First-principles data

Formula; Symmetry; System; Theory; E_vac − EF [eV]
Ca4Ti4O11(0 1 0) slab; P1; top layer 2 O, then CaO; r2SCAN; 3.4
Hf2GaSb3; P-4m2; (101) surface, ending in half a plane of Sb over Sb and Ga; r2SCAN; 4.7
Zr5Al3C(0001) slab; P63/mcm; top layer Zr3Al3, then Zr2C; r2SCAN; 4.2
Nb5Bi(1 3 0) slab; Cmmm; top layer Nb, then Nb and Nb2Bi; r2SCAN; 3.6
CoPt7(1 0 0) slab; Fm-3m; top layer CoPt3, then 4 Pt; r2SCAN; 5.4
Y3Mg2Au3In(0 1 1) slab; Amm2; top layer Au, then Mg; r2SCAN; 3.5
MgIn2Sn(1 0 1) slab; P4mm; top layer In, then Sn; r2SCAN; 4.0
Fe4AlSi3(0 0 1) slab; P4/mmm; top layer 2 Fe, then 2 Si; r2SCAN; 4.2